Computed values

Q: What does N12 give for a substitutional Ge impurity at the Pd site in cubic PdSe2 (1/8 substitution)?
A: The substitution energy is 0.8 eV.